{"formula": "LuPd₂Si₂", "sg": "I4/mmm", "xc": "r2SCAN meta-GGA", "ω_max(Γ) without LO-TO splitting [cm^-1]": 485, "lowest optical phonon frequency [cm^-1]": 93, "frequency ω for in-phase motion of lutetium and its periodic copies [cm^-1]": 87}
{"formula": "inverse perovskite lithium strontium hydride", "sg": "Pm-3m", "xc": "r2SCAN meta-GGA", "ω_max(Γ) without LO-TO splitting [cm^-1]": 1097, "ν (strongest IR line) [cm^-1]": 626, "relative contribution of the strongest band to the total infrared intensity [%]": 84, "integrated molar absorption coefficient of the strongest IR line [km/mol per formula unit]": 8058, "volume-normalized sum of all IR mode intensities [km/mol per Å³]": 175.22}
{"formula": "KLu₂F₇", "sg": "Cmmm", "xc": "r2SCAN meta-GGA", "ω_max(Γ) without LO-TO splitting [cm^-1]": 536, "Raman shift of the most intense peak [cm^-1]": 112, "absolute Raman efficiency of the dominant line at wavenumbers greater than 50 cm⁻¹ [10⁻⁹ per cm and steradian]": 8.9, "total Raman dS/dΩ (non-LO modes with ω > 50 cm⁻¹) [10⁻⁹ per cm and steradian]": 27.4, "integrated intensity of the strongest Raman peak relative to the total above 50 cm⁻¹ (LO modes excluded) [%]": 32}
{"formula": "downeyite (selenium(IV) oxide)", "xc": "r2SCAN meta-GGA", "ω_max(Γ) without LO-TO splitting [cm^-1]": 944, "wavenumber of the most intense Raman band in the 120–400 cm⁻¹ region [cm^-1]": 246, "scattering efficiency S of the strongest band at Raman shifts from 120 to 400 cm⁻¹ [10⁻⁹ per cm and steradian]": 455.2, "total Raman scattering efficiency in the 120–400 cm⁻¹ range (excluding LO modes) [10⁻⁹ per cm and steradian]": 1163.2, "integrated intensity of the strongest Raman peak between 120 and 400 cm⁻¹ relative to the whole spectrum [%]": 16}
{"formula": "NaCa2ReO6", "sg": "R-3", "xc": "r2SCAN meta-GGA", "ω_max(Γ) without LO-TO splitting [cm^-1]": 837, "wavenumber of the most intense Raman band in the 700–1400 cm⁻¹ region [cm^-1]": 837, "scattering efficiency S of the strongest band at Raman shifts from 700 to 1400 cm⁻¹ [10⁻⁹ per cm and steradian]": 594.1, "total Raman scattering efficiency in the 700–1400 cm⁻¹ range (excluding LO modes) [10⁻⁹ per cm and steradian]": 594.1, "integrated intensity of the strongest Raman peak between 700 and 1400 cm⁻¹ relative to the whole spectrum [%]": 40}
{"formula": "Ta5SnH4", "sg": "P-4m2", "xc": "r2SCAN meta-GGA", "ω_max(Γ) without LO-TO splitting [cm^-1]": 1304, "lowest optical phonon frequency [cm^-1]": 68, "frequency ω for in-phase motion of hydrogen and its periodic copies [cm^-1]": 1183}
{"formula": "elpasolite cesium lithium yttrium chloride", "xc": "r2SCAN+rVV10", "ω_max(Γ) without LO-TO splitting [cm^-1]": 290, "wavenumber of the most intense Raman band in the 120–400 cm⁻¹ region [cm^-1]": 141, "scattering efficiency S of the strongest band at Raman shifts from 120 to 400 cm⁻¹ [10⁻⁹ per cm and steradian]": 93.0, "total Raman scattering efficiency in the 120–400 cm⁻¹ range (excluding LO modes) [10⁻⁹ per cm and steradian]": 135.7, "integrated intensity of the strongest Raman peak between 120 and 400 cm⁻¹ relative to the whole spectrum [%]": 68}
{"formula": "ScBr2F", "sg": "Immm", "xc": "r2SCAN+rVV10", "ω_max(Γ) without LO-TO splitting [cm^-1]": 454, "wavenumber of the most intense Raman band in the 120–400 cm⁻¹ region [cm^-1]": 172, "scattering efficiency S of the strongest band at Raman shifts from 120 to 400 cm⁻¹ [10⁻⁹ per cm and steradian]": 353.5, "total Raman scattering efficiency in the 120–400 cm⁻¹ range (excluding LO modes) [10⁻⁹ per cm and steradian]": 365.9, "integrated intensity of the strongest Raman peak between 120 and 400 cm⁻¹ relative to the whole spectrum [%]": 60}